DFT results

TASK run on O vacancy with extra H and F, near the a-Al2O3/a-InGaZn4O7 interface, 0.2 Å deep in a-Al2O3, measured from interface 1 (remark: one site in one model; shallow levels aren't counted) finished: q(EF = E_VBM), a-InGaZn4O7 = 2 e, q(EF = E_CBM), a-InGaZn4O7 = 0.00 e